First-principles data

| compound | case | theory | remark | result |
|---|---|---|---|---|
| monoclinic (P21/c) HfO2 with Ti on 9.38% of the cation sites | stress-free, one quasi-random Hf29Ti3O64 cell | r2SCAN+rVV10 | - | mean strain-clamped static permittivity, electronic plus ionic 19.0; lowest principal static κ at fixed strain 15.1; intermediate principal component of the static permittivity tensor (clamped) 19.9; largest principal static relative permittivity ε^S 22.0 |
| the aqueous cleavage of the Si-O bond of Si(CH3)(OH)2-OSiH3 (a cluster model of a low-k organosilicate) by water (helped by NH3) | 3 further explicit waters, etchant at 1 mol/L, associative path | ωB97M-V/C-PCM//B3LYP-D4 | this method missed its lab check; the change with temperature is unreliable | log10(k<sub>Eyring</sub>/s⁻¹) per bond at 80 °C with 1 mol/L etchant 0.4 |
| CCH<sub>2</sub>OH(ads) → CCHOH(ads) + H(ads) on the Ru(0001) surface | - | harmonic transition-state theory on RPBE//rev-vdW-DF2 | - | log10(k<sub>1</sub>/s⁻¹), forward step, T = 200 °C 12.9; log10(k<sub>1</sub>/s⁻¹), forward step, T = 300 °C 12.9; log10(k<sub>1</sub>/s⁻¹), forward step, T = 400 °C 12.9; log10 of the reverse rate constant in s⁻¹ at 300 °C, per site at unit coverages 7.7 |
| Mo(110)-(2×1)-O (θ = 1/2, 3-fold hollow sites) | As atom (bonded to 3 H, and to Mo of the surface) of intact adsorbed AsH3, 0.89 nm⁻² coverage | r2SCAN on r2SCAN+rVV10 geometries | at best metastable, as a reacted form is lower | atoms-in-molecules (AIM) charge on As in the ground state 0.70 e; q<sub>Bader</sub>(As) with the core hole (hole charge included) 0.42 e; Bader electron gain ΔN of the adsorbate in response to core ionization (overestimates the transferred charge) 0.66 |
| non-crystalline SiO<sub>2</sub> layer over a non-crystalline InGaZnO<sub>4</sub> underlayer | Si atom (bonded to 4 O at 1.57 to 1.70 Å; 0.1 Å into the amorphous InGaZnO4 from the interface) in a stack | HSE06 | one small model of the interface | ground-state intrinsic atomic orbital charge q<sub>IAO</sub> of Si 1.75 e |
| the reactant complex of the gas-phase protolysis SiH3N(CH3)2 + HCl → SiH2ClN(CH3)2 + H2 | singlet | ωB97M-V//ωB97X-D3(BJ) | not checked against measurements | ΔH(298 K) relative to separated reactants -30.0 kJ mol⁻¹ |
| orthorhombic (Pca2_1) Hf<sub>0.5</sub>Zr<sub>0.5</sub>O<sub>2</sub>(001) ferroelectric capacitor with W(110) electrodes at zero bias | single-domain ordered alloy 8 cation planes thick, atomically sharp interfaces, body-centered cubic tungsten strained to the film, top contact with yttrium replacing every outermost cation and 1/2 oxygen removed per replaced cation, polarization measured from cubic fluorite and directed away from that contact | r2SCAN+rVV10 | the same calculation in HSE06 missed its lab check | E<sub>C</sub> − E<sub>F</sub> at the interface that the polarisation points away from 2.62 eV; n-type Schottky barrier with polarisation pointing towards the interface 1.95 eV; p-type Schottky barrier with polarisation pointing away from the interface 2.00 eV; hole SBH at the interface on the head side of the polarization vector 2.66 eV |
| solid Zr(C15H28N3)(hmds)(NMe2)2 (C15H28N3 has SMILES CN(C)C(=NC1CCCCC1)[N-]C1CCCCC1) | crystal of discrete molecules packed in P-1, 2 f.u. in the primitive cell | r2SCAN+rVV10//rev-vdW-DF2 | the same calculation in rev-vdW-DF2 missed its lab check on differences between like compounds | E<sub>sub</sub> (no ZPE or thermal corrections) 166.2 kJ mol⁻¹; sublimation enthalpy at 298 K from the static energy with a −2RT correction 161.2 kJ mol⁻¹ |
| CH<sub>3</sub>C(CH<sub>3</sub>)O on Al-terminated Al<sub>3</sub>Ti(110) | - | RPBE//rev-vdW-DF2 | the same calculation in rev-vdW-DF2 missed its lab check | chemisorption or physisorption energy (negative if bound) -0.09 eV; energy of formation from CH<sub>4</sub>(g), H<sub>2</sub>O(g) and H<sub>2</sub>(g) 3.09 eV |
| the aqueous cleavage of the Si-Si bond of Si(OSiH3)3-SiH3 (a cluster model of silicon under its native oxide) by OH⁻ | 3 further explicit waters, etchant at 1 mol/L, associative path | r2SCAN-D4/SMD//B3LYP-D4 | this method missed its lab check | reactant-complex free energy at 25 °C, referenced to the free reactants 38.3 kJ mol⁻¹; free energy of TS1 (Si–O formation with H transfer) relative to the isolated reactants at 25 °C 36.2 kJ mol⁻¹; free energy of intermediate 1 (adduct) at 25 °C with respect to the separated reactants 4.3 kJ mol⁻¹; G(TS2) − G(separated reactants) for the Si–Si bond-breaking step at 25 °C 32.7 kJ mol⁻¹; Gibbs free energy of the second intermediate (bond cleaved, new group on the central atom) relative to the separated reactants at 25 °C -13.3 kJ mol⁻¹; Gibbs free energy change from the separated reactants to the product complex at 25 °C -125.6 kJ mol⁻¹ |
| t-phase Hf<sub>0.5</sub>Zr<sub>0.5</sub>O<sub>2</sub> (P42/nmc) with 12.5% Sm (cation-site basis) and 3.12% compensating O vacancies (O-site basis) | stress-free, Hf<sub>14</sub>Zr<sub>14</sub>Sm<sub>4</sub>O<sub>62</sub> SQS supercell, one configuration | r2SCAN+rVV10 | the tetragonal cell is distorted, and is tetragonal only on average; nearer to cubic than to tetragonal | density 8.196 g cm⁻³; effective frequency of the polar phonons 252 cm^-1 |
| the reaction Hf(NH)Br2* → HfBr2* + NH* on Hf/N-terminated HfN(100) | - | harmonic transition-state theory on RPBE//rev-vdW-DF2 | the program warned about an electronic state | log10(k<sub>1</sub>/s⁻¹), forward step, T = 200 °C -8.9; log10(k<sub>1</sub>/s⁻¹), forward step, T = 300 °C -5.1; log10(k<sub>1</sub>/s⁻¹), forward step, T = 400 °C -2.4; log10 of the reverse rate constant in s⁻¹ at 300 °C, per site at unit coverages 6.0 |